Calculated properties

Ge(110) terminated with 1 ML H (one per top Ge atom) and loaded with 2.2 HCl/nm², removal of one surface atom as GeH3(g), 1.36 nm² surface cell by rev-vdW-DF2//r²SCAN+rVV10 (remark: not checked against measurements; a rebuilt layer, which a real surface needn't reach; an upper bound) => removal energy at the easiest site found, with any ligands taken from the surface 2.88 eV
rearranged model of OH-containing a-Ta<sub>2</sub>O<sub>5</sub> with HCl adsorbed at an areal density of 6.3 nm⁻², removal of one surface atom as TaCl5(g), 1.27 nm² surface cell by rev-vdW-DF2//r²SCAN+rVV10 (remark: not checked against measurements; a rebuilt layer, which a real surface needn't reach; an upper bound; one patch of a glass that a learned potential made; the starting surface has a lower form) => removal energy at the easiest site found, with any ligands taken from the surface 3.30 eV